First-principles data

Q: What does DFT-r2SCAN give for Ti3Ta3Sn2 (space group R32)?
A: The average QTAIM charge of Ti is 1.02 e, the average QTAIM charge of Ta is -0.18 e and the average QTAIM charge of Sn is -1.26 e.